Compound  Symmetry  Case  Theory  Remark  Result
the gas-phase ion-pair formation e⁻ + AuCl(PF3) → Au(PF3)⁺ + Cl⁻ + e⁻  -  -  PBE0-D3(BJ)//ωB97X-D3(BJ)  not checked against measurements  thermochemical onset at 0 K 8.22 eV
dimerized Si(100)-(2×1) with one terminal Si-H bond per dimer atom  -  etch step H2O2(g) → H2O (near the surface, with no covalent bond to it) + O (on a further Si and its neighbour Si), with the surface's Si-Si parted (the first reaction of H2O2 near the Si-Si dimer bond of (*Si)2(*SiH)SiH; biaxially strained by +2%), 1.23 nm² surface cell  r²SCAN+rVV10  -  dipole change Δμ per cell along the outward surface normal (TS minus starting surface) 0.07 e Å; Hirshfeld atomic charge q(Si) of the reacting atom at the TS 0.10 e; change Δp in the outward component of the cell's electric dipole moment from the starting surface to the final state with products adsorbed 0.15 e Å
SiHOC(CH₃)(CHC(CH₃)(O)) on CoSi(100), mixed Co/Si termination  -  -  rev-vdW-DF2  this method missed its lab check  formation energy w.r.t. CH₄(g) + H₂O(g) + SiH₄(g) + H₂(g) 2.70 eV
Ti₃AlC₂  P6₃/mmc, #194  -  r²SCAN  not checked against measurements  C p-state weight in the summed PDOS at EF 4 %
a-InGaZnO (In:Ga:Zn = 1:1:2)  -  In atom (neighbours O at 2.09, 2.16, 2.19, 2.25, 2.27 and 2.29 Å; nearest metal Zn at 3.01 Å; 4.41 Å from the defect) at an O vacancy (charge +1; the missing O was bonded to 1 Ga and 3 Zn; nearest metals Ga at 1.8 Å, Zn at 2.1 Å, Zn at 2.2 Å, Zn at 2.2 Å and In at 2.9 Å)  LAK on r²SCAN geometries  a learned potential made the glass; it may ionize in a larger cell; this form is never the stable one in HSE06  spin-up minus spin-down s-electron count in the atomic PAW sphere 0.003 electrons; spin-up minus spin-down p occupancy of the atom's PAW sphere 0.000 electrons; local d spin magnetization in the PAW sphere 0.000 electrons
isolated Ta atom on a suspended pristine 1H-MoTe₂ monolayer  -  -  RPBE on r²SCAN+rVV10 geometries  not checked against measurements; the top is a crossing of two electronic states; a trap on the path costs more to leave; assumes that the spin changes freely  ΔE‡ for passage through the sheet, relative to the landing site 0.37 eV
wurtzite Al₀.₆₇Sc₀.₃₃N containing 4.17 at.% lanthanum relative to total cations  -  zero stress, single Al₃₀Sc₁₆La₂N₄₈ SQS, monodomain state  r²SCAN+rVV10  not checked against measurements  C11 285 GPa; C12 145 GPa; C13 127 GPa; C33 206 GPa; C44 92 GPa
sphalerite-type GaN with Zn and Zr occupying 25% and 25% of the cation sublattice, respectively  -  unstressed, disorder represented by a single Ga₂₄Zn₁₂Zr₁₂N₄₈ quasirandom cell  r²SCAN+rVV10  -  cell volume normalized per cation site 24.89 Å3